Task: estimate the ωB97M-V//r2SCAN+rVV10 result for SiH3(NiPr2) adsorbed on Si0.5Ge0.5(100)-(2×1), with one Cl on each dimer atom (coverage 0.82 per nm², intact) (remark: not checked against measurements; one random arrangement of the alloy; at best metastable, as a reacted form is lower in r2SCAN+rVV10).
Answer: electronic adsorption energy ΔE_ads, exothermic negative -0.49 eV

Task: estimate the r2SCAN+rVV10 on rescaled r2SCAN geometries result for B trapped at a vacancy of Ru in Ru2Al3 (I4/mmm) (B next to 4 Ru and 1 Al, one Al atom moved from its own site to a site of Ru) (remark: not checked against measurements).
Answer: ZPE-uncorrected E_bind(B_i–vacancy) with attraction taken as positive 1.38 eV and energy released when the vacancy captures an interstitial B atom (positive if exothermic, with r²SCAN zero-point correction) 1.41 eV

Task: estimate the HSE06 ΔSCF on r2SCAN+rVV10 geometries result for a C atom (in C6H18N3Zr; bonded to 3 H and N; C-N 1.47 Å) of the adsorbed product of the step Zr(NMe2)4 → Zr(NMe2)3* + NMe2* on bare Ge(100), with buckled dimers (p(2×2)) (coverage 0.78 per nm²) (remark: not checked against measurements; the product may have lower forms).
Answer: C 1s core-level binding-energy shift relative to C bonded to 3 H and N in gaseous Zr(NMe2)4, averaged over 8 such atoms 0.00 eV

Task: estimate the rev-vdW-DF2 result for a single Rh-for-Ta substitution in the uppermost atomic plane of Ta(110) (remark: this method missed its lab check on pure metals).
Answer: substitutional energy of Rh at the Ta site (μ_Rh and μ_Ta from the pure solids) -1.38 eV and energy change on moving the impurity to this site from an equivalent site 4.6 Å below the surface -0.01 eV